At the r2SCAN level, Cs2HoNp3O12 (R-3m) (remark: 4f levels left out) shows a calculated E_g (insulating spin channel) of 1.85 eV.
According to r2SCAN+U+rVV10, Cl3 Mn1 O1 (P4_2/mnm) has a calculated E_g (insulating spin channel) of 2.59 eV.
At the r2SCAN+rVV10 level, Au1 Ba1 Te3 U1 (Cmcm) shows a calculated E_g (insulating spin channel) of 1.33 eV.
At the r2SCAN+U level, F12 Mn4 Rb3 (Im-3m) shows a calculated E_g (insulating spin channel) of 7.55 eV.
According to r2SCAN+U, Ba1 O10 U4 (I4/mmm) has a calculated E_g (insulating spin channel) of 2.48 eV.
According to r2SCAN, Ag6 F12 Th1 (R-3) has a calculated E_g (insulating spin channel) of 2.32 eV.
At the r2SCAN level, Cu1 O4 Rh1 Zn1 (Imma) shows a calculated E_g (insulating spin channel) of 1.75 eV.
According to r2SCAN+U, Cu1 Ir1 Ni2 O6 (R3) has a calculated E_g (insulating spin channel) of 3.04 eV.
At the r2SCAN level, Li3CmSb2 (P-3m1) shows a calculated E_g (insulating spin channel) of 1.12 eV.
At the r2SCAN+rVV10 level, Rb2UPuS4 (P2/m) shows a calculated E_g (insulating spin channel) of 3.28 eV.
According to r2SCAN+U, Cu2 Fe1 O24 P6 Ti3 (P1) has a calculated E_g (insulating spin channel) of 2.42 eV.
At the r2SCAN+rVV10 level, Br8 Cs2 Pu3 (C2/m) shows a calculated E_g (insulating spin channel) of 4.82 eV.
At the r2SCAN level, Fe1 Mn1 N2 (I-42d) shows a calculated E_g (insulating spin channel) of 0.58 eV.
At the r2SCAN level, Cu3 F7 Zn1 (R3m) shows a calculated E_g (insulating spin channel) of 2.39 eV.
At the r2SCAN level, F6 Tl1 Zn1 (R-3) shows a calculated E_g (insulating spin channel) of 3.73 eV.
According to r2SCAN+rVV10, Fr3Rb2(O2)4 (C2/m) has a calculated E_g (insulating spin channel) of 3.12 eV.
At the r2SCAN+rVV10 level, Ce3 Rb4 S8 V1 (R-3m) shows a calculated E_g (insulating spin channel) of 2.82 eV.
According to r2SCAN+rVV10, RbAg2ReCl8 (P-1) has a calculated E_g (insulating spin channel) of 1.45 eV.
At the r2SCAN level, CaCoC2 (Cc) shows a calculated E_g (insulating spin channel) of 0.48 eV.
According to r2SCAN+U, Fe2P5O16 (P2/c) has a calculated E_g (insulating spin channel) of 3.11 eV.
According to r2SCAN, Cr1 Li2 Se4 Ti1 (P2/m) has a calculated E_g (insulating spin channel) of 1.30 eV.
At the r2SCAN level, Ba1 Li1 N4 Pu2 (Cmcm) shows a calculated E_g (insulating spin channel) of 2.17 eV.
At the r2SCAN level, N6 Pa1 Pu2 Sr3 (C2/m) shows a calculated E_g (insulating spin channel) of 1.56 eV.
According to r2SCAN, Cu1 Mn2 S2 Se2 (F-43m) has a calculated E_g (insulating spin channel) of 0.41 eV.
At the r2SCAN level, O6 Pt1 Sr2 Y1 (P2_1/c) shows a calculated E_g (insulating spin channel) of 2.88 eV.
According to r2SCAN+U, Cr2 Hf1 O8 Tl1 (P2/c) has a calculated E_g (insulating spin channel) of 2.95 eV.
At the r2SCAN level, Mg1 O6 Re1 Yb2 (P2_1/c) shows a calculated E_g (insulating spin channel) of 2.39 eV.
At the r2SCAN+rVV10 level, Eu1 Gd2 Te4 (P2/m) shows a calculated E_g (insulating spin channel) of 1.35 eV.
At the r2SCAN level, Cr1 Fe1 N2 (I-42d) shows a calculated E_g (insulating spin channel) of 0.86 eV.
According to r2SCAN, Am6 O12 Re1 (R-3) has a calculated E_g (insulating spin channel) of 3.91 eV.
At the r2SCAN+U level, Cu2 F9 Ni1 Rb3 (P-3m1) shows a calculated E_g (insulating spin channel) of 4.31 eV.
According to r2SCAN+rVV10, Li1 Pa1 Se4 Ti1 (Imma) has a calculated E_g (insulating spin channel) of 1.99 eV.